formula & symmetry & method & formation energy [eV/atom] \\
\hline
tetragonal MgAl2Te4 & I4/m, #87 & HSE06+D3 & -0.57 \\
CuRhTe2 & P-3m1 & r2SCAN & -0.22 \\